Calculated properties

BaAu2P4 in Fddd / r2SCAN, of the electrons alone, at long wavelengths / optical birefringence 0.692 / optical refractive index 3.451
cubic CaLuPd₂ intermetallic in Fm3̄m, No. 225, wavelength: 633, thickness: 10 / PBEsol, from the optical spectrum / conduction-electron plasma energy 6.15 eV
cubic perovskite CsCaF3 in Pm-3m / r2SCAN+rVV10 / E_form -3.79 eV per atom
cubic PdZn₂Al intermetallic in F4̄3m, No. 216, wavelength: 633, thickness: 10 / DFT-PBEsol / minimum ħω_p over polarizations 7.80 eV / intermediate-to-maximum principal plasma frequency ratio 1 / optical reflectivity at a wavelength of 633 nm 67 % / plasmonic quality factor −ε1/ε2 at 633 nm 0.47 / lightness index L* 85 / colour coordinate a* 0.00
CaZnTi2O6 in P42mc / r2SCAN with independent particles and HSE06's gap, at long wavelengths / long-wavelength birefringence in the independent-particle approximation 0.027 / static refractive index in the independent-particle approximation 2.28
Cs2P2S6 in Immm / DFT-HSE06 / calculated minimum direct band gap 2.93 eV
Heusler Pd2HfAl in Fm-3m / DFT-r2SCAN / mass density 10.65 g/cc / formation energy with respect to competing phases -15 meV per atom / density of states at the Fermi level 0.54 per eV per atom
tetragonal zinc aluminum tin arsenide (ZnAl₂SnAs₄) in I4̄, No. 82 / a fit to the RPA's screening (on r2SCAN's bands) / inverse screening length 1.17 Å⁻¹
LiBa2ScPb2 in P-4m2 / DFT-r2SCAN / volume 33.9 Å3/atom
cubic Li₂AgAl intermetallic in Fm3̄m, No. 225 / DFT-r2SCAN / root mean square Fermi velocity 11.58 10⁵ m/s
cubic thallium barium niobium oxide (TlBa₂NbO₆) in Fm3̄m, No. 225 / DFT-r2SCAN / electron band mass 0.34 m0
cubic LuRhPtSn intermetallic in F4̄3m, No. 216 / DFT-r2SCAN / volume 18.0 Å3/atom
monoclinic MgAg₅Zn₄ intermetallic in P2₁, No. 4 / DFT-r2SCAN / spectral bandwidth of optical hyperbolicity 0.00 eV / chroma 1 / lightness index L* 90 / colour coordinate a* -1 / b* component in CIE L*a*b* color space 0.00 / minimum ħω_p over polarizations 4.31 eV
LaAgTi2O6 in R3 / DFT-r2SCAN / mass density 6.21 g/cc / atomization energy per atom 6.30 eV per atom
Pt2InSb in P-6m2 / DFT-PBEsol / electrical resistivity due to phonon scattering at 300 K along the least resistive direction, with spin-orbit interaction 8.67 μΩ cm / maximum-to-minimum directional resistivity ratio including the spin-orbit interaction 2.99 / electrical resistivity due to phonon scattering at 77 K in the Ziman approximation, with spin-orbit interaction 2.31 μΩ cm / phonon-limited (1/ρ)(dρ/dT) at T = 300 K (with SOC) 0.345 % per K / Drude relaxation time at 300 K with spin-orbit coupling 11.1 fs / ħω_p (PBEsol+SOC) 6.29 eV
monoclinic sodium metazirconate in C2/m, No. 12 / r2SCAN+rVV10 (remark: without LO-TO splitting) / highest-frequency Γ mode without LO–TO splitting 626 cm-1